Calculated properties

N dangling bond backed by two Al and one Ga, with the N replaced by Se, near the SiO₂/polar Al₀.₂₅Ga₀.₇₅N interfaces, 1.0 Å inside Al₀.₂₅Ga₀.₇₅N from interface 2, SiO₂/Al₀.₂₅Ga₀.₇₅N on the (0001̄) N face by r2SCAN (remark: one site in one model; shallow levels aren't counted) → defect charge q stable over the whole Al₀.₂₅Ga₀.₇₅N bandgap 0.00 e